Calculated properties

compound  case  functional  remark  activation barrier for the back reaction starting from separately adsorbed products [eV]
the reaction Mo(PhEt)* → Mo* + PhEt* on Mo(110) precovered with 8.0 O per nm²  1.12 nm² cell, PhEt: ethylbenzene  r2SCAN+rVV10//rev-vdW-DF2  the same calculation in rev-vdW-DF2 missed its lab check on clean surfaces' barriers; the layer rearranges into a higher form than its reference, and a lower one may exist; only an estimate, as no saddle converged  1.90